Calculated properties

When interstitial H in amorphous InGaZnO4 (168-atom sample no. 1) is calculated with HSE06 + transition-state theory with r²SCAN prefactors (remark: a learned potential made the glass; the activation energy is too high, to judge by measurements; the highest saddle's energy is only estimated), the log10 of the defect's diffusivity in cm²/s (charge +1, at 100 °C) is -18.4, the log10 of the defect's diffusivity in cm²/s (charge +1, at 200 °C) is -14.5, the log10 of the defect's diffusivity in cm²/s (charge +1, at 300 °C) is -12.0 and the log10 of the defect's diffusivity in cm²/s (charge +1, at 400 °C) is -10.2.